a free-standing (111) film of 5 cation layers cut from polar orthorhombic (Pca21) ZrO2 (polar axis c, with 2 × (OH⁻ added on the positive face and H⁺ added on the negative face) per 46 Å² cell) was studied in r2SCAN+rVV10 (remark: not checked against measurements), where its avg. cation Bader charge, cation layer no. 1 from positive polar face equals 2.65 e, its avg. cation Bader charge, cation layer no. 2 from positive polar face equals 2.68 e, its avg. cation Bader charge, cation layer no. 3 from positive polar face equals 2.68 e, its avg. cation Bader charge, cation layer no. 4 from positive polar face equals 2.68 e and its avg. cation Bader charge, cation layer no. 5 from positive polar face equals 2.65 e. Within r2SCAN+rVV10, a free-standing (010) slab of polar orthorhombic (Pca21) Hf<sub>0.5</sub>Zr<sub>0.5</sub>O<sub>2</sub> with 4 cation layers (polarization along the c axis, alternating Hf/Zr layers, coverage of 2 H<sub>2</sub>O per 27 Å² on each surface) (remark: not checked against measurements) is found to have a mean QTAIM charge of the cations in cation plane 1 from the surface (top and bottom averaged) of 2.68 e and a mean QTAIM charge of the cations in cation plane 2 from the surface (top and bottom averaged) of 2.67 e. Within r2SCAN+rVV10, a free-standing (010) film of 6 cation layers cut from monoclinic (P21/c) HfO2 (with 2 HCl taken up on each face per 26 Å² cell) (remark: not checked against measurements) is found to have a mean QTAIM charge of the cations in cation plane 1 from the surface (top and bottom averaged) of 2.61 e, a mean QTAIM charge of the cations in cation plane 2 from the surface (top and bottom averaged) of 2.65 e and a mean QTAIM charge of the cations in cation plane 3 from the surface (top and bottom averaged) of 2.65 e.